Simulation summary

r²SCAN predicts that K3MgNp2O9 [P-3m1] has a net magnetization of 0.00 Bohr magnetons per atom.